| compound | symmetry | system | functional | result |
|---|---|---|---|---|
| Fe<sub>12</sub>Al<sub>3</sub>Ga intermetallic | Imm2 | spin-unpolarized | PBEsol | length of lattice vector a 4.983 Å; unit-cell parameter b 7.996 Å; lattice parameter c 8.636 Å; mass per unit volume 7.922 g cm⁻³; average nearest-neighbour interatomic distance 2.457 Å |
| Zn<sub>2</sub>SeO | P-4m2 | - | HSE06 | length of lattice vector a 3.728 Å; lattice parameter c 9.577 Å; mass per unit volume 5.633 g cm⁻³; average nearest-neighbour interatomic distance 2.184 Å |
| Zr<sub>6</sub>Ge<sub>2</sub>N | P-31m | -1% (11-20) biaxial strain | r2SCAN | length of lattice vector a 6.228 Å; lattice parameter c 5.389 Å; mass per unit volume 6.413 g cm⁻³; average nearest-neighbour interatomic distance 2.405 Å; smallest first-neighbour distance of nitrogen 2.341 Å; first-shell N bond distance (max.) 2.344 Å |
| Np<sub>2</sub>Te<sub>5</sub> (neptunium telluride) | P4<sub>2</sub>/nmc | [110] axis strained uniaxially by +1% | PBEsol | length of lattice vector a 5.945 Å; lattice parameter c 10.96 Å; mass per unit volume 9.538 g cm⁻³; average nearest-neighbour interatomic distance 2.996 Å; smallest first-neighbour distance of tellurium 2.901 Å; first-shell Te bond distance (max.) 3.382 Å |